Simulation summary

When Pd₆GeSb₂ in P6̄2m, hexagonal is calculated with r2SCAN, the N_4d(EF) of Pd in states/(eV·Pd atom) is 0.33, the N_4s(EF) of Ge in states/(eV·Ge atom) is 0.071, the N_4p(EF) of Ge in states/(eV·Ge atom) is 0.30, the N_5s(EF) of Sb in states/(eV·Sb atom) is 0.18 and the N_5p(EF) of Sb in states/(eV·Sb atom) is 0.60.
We ran r2SCAN on Nb₂MnSi₃ in P6₃/mmc, hexagonal and found that its N_4d(EF) of Nb in states/(eV·Nb atom) is 0.42, its N_3d(EF) of Mn in states/(eV·Mn atom) is 0.79 and its N_3p(EF) of Si in states/(eV·Si atom) is 0.073.
We ran r2SCAN on La₃RhGa₃Sn₂ in P6̄2m, hexagonal and found that its N_5p(EF) of Sn in states/(eV·Sn atom) is 0.14.
We ran r2SCAN on MoCoZn2 in P4mm and found that its N_4d(EF) of Mo in states/(eV·Mo atom) is 0.52, its N_3d(EF) of Co in states/(eV·Co atom) is 0.37 and its N_3d(EF) of Zn in states/(eV·Zn atom) is 0.008.
We ran r2SCAN on Y₃Co₂Al₇ in R3̄m, rhombohedral and found that its N_4d(EF) of Y in states/(eV·Y atom) is 0.86, its N_3d(EF) of Co in states/(eV·Co atom) is 0.96 and its N_3p(EF) of Al in states/(eV·Al atom) is 0.26.
When ordered Ba₀.₆₂₅Sr₀.₁₂₅Ca₀.₂₅ in Cmcm, orthorhombic is calculated with r2SCAN, the N_5d(EF) of Ba in states/(eV·Ba atom) is 0.87, the N_4d(EF) of Sr in states/(eV·Sr atom) is 0.81 and the N_3d(EF) of Ca in states/(eV·Ca atom) is 0.43.
When LaNiAu₂ in Cmcm, orthorhombic is calculated with r2SCAN, the N_5d(EF) of La in states/(eV·La atom) is 0.58, the N_4f(EF) of La in states/(eV·La atom) is 0.089, the N_3d(EF) of Ni in states/(eV·Ni atom) is 0.60 and the N_5d(EF) of Au in states/(eV·Au atom) is 0.071.
We ran r2SCAN on Ti₂VCo₃ in P4/mmm, tetragonal and found that its N_3d(EF) of Ti in states/(eV·Ti atom) is 0.51, its N_3d(EF) of V in states/(eV·V atom) is 0.63 and its N_3d(EF) of Co in states/(eV·Co atom) is 0.16.